When a Si atom (bonded to 3 Si at 2.33 to 2.34 Å and 1 Ge at 2.39 Å; 2.9 Å from the defect's centre; 7.8 Å into the Si0.75Ge0.25 from the interface) at interstitial H (charge +1; 8.1 Å into the Si0.75Ge0.25 from the interface) in a stack of SiO2 on Si0.75Ge0.25(001) strained to Si is calculated with HSE06 (remark: one small model of the interface; the alloy is an ordered stand-in), the intrinsic-atomic-orbital (IAO) charge of Si (ground state) is 0.02 e.

When a Si atom (bonded to 1 H at 1.49 Å and 3 Si at 2.31 to 2.33 Å; bonded to the added H; 2.1 Å into the Si from the interface) at a Si vacancy with added H (charge 0; spin moment 1 μB; 3.0 Å into the Si from the interface) in a stack of (001)Si/SiO2 structure (model no. 3) is calculated with HSE06 (remark: one small model of the interface; atoms move off their sites), the intrinsic-atomic-orbital (IAO) charge of Si (ground state) is -0.01 e.